DFT results

r²SCAN run on SrGa2Si2 [P-3m1] finished: spectral width of the hyperbolic regime = 0.08 eV, average interband ε₂ between 800 and 2500 nm = 7.1
r²SCAN run on Y2Cu2B2CN [P4mm] finished: spectral width of the hyperbolic regime = 0.00 eV, average interband ε₂ between 800 and 2500 nm = 23
r²SCAN run on ordered ZnGa0.25Al1.75 [P-3m1] finished: spectral width of the hyperbolic regime = 0.00 eV, average interband ε₂ between 800 and 2500 nm = 67
r²SCAN run on LiMg2Pt5 [I4/mmm] finished: spectral width of the hyperbolic regime = 0.00 eV, average interband ε₂ between 800 and 2500 nm = 31
r²SCAN run on CrRhPd2 [P4/mmm] finished: spectral width of the hyperbolic regime = 0.00 eV, average interband ε₂ between 800 and 2500 nm = 58
r²SCAN run on MnRh2Ga3 [P4/mmm] finished: spectral width of the hyperbolic regime = 0.00 eV, average interband ε₂ between 800 and 2500 nm = 38
r²SCAN run on Ag6Zn5In [Cmmm] finished: spectral width of the hyperbolic regime = 0.00 eV, average interband ε₂ between 800 and 2500 nm = 16
r²SCAN run on Ti4SiN2 [Cmcm] finished: spectral width of the hyperbolic regime = 0.00 eV, average interband ε₂ between 800 and 2500 nm = 41